Computed values

α-CsReO4 in I41/amd, (001) surface, 7.3 Å film by r²SCAN → E_surf 0.14 J/m2
P2 Rh1 Ru1 Sr1 (100) surface in I4̄m2, thickness t = 5.9 Å by LDA (remark: doubtful: it includes the strain energy of another functional's geometry) → E_surf 1.83 J/m2
Au1 Pt2 Zn3 (110) surface in P4/mmm, thickness t = 8.0 Å by r²SCAN → E_surf 1.49 J/m2
YSc2N3 in P4/nmm, (100) surface, 9.8 Å film by LDA (remark: doubtful: it includes the strain energy of another functional's geometry) → E_surf 2.58 J/m2
Al1 Mg2 Pd1 (0001) surface in P6₃/mmc, thickness t = 12.9 Å by r²SCAN → E_surf 0.84 J/m2
Ge2 Mn3 Si1 Zr3 (101̄0) surface in P6̄2m, thickness t = 17.0 Å by MACE-MPA-0 (machine-learned potential) → E_surf 1.94 J/m2
P1 Pd2 (111) surface in Fm3̄m, thickness t = 16.3 Å by GGA-PBEsol → E_surf 0.89 J/m2
SrGeV2O8 in C2/m, (100) surface, 12.6 Å film by PET-OMat-S (machine-learned potential) → E_surf 1.60 J/m2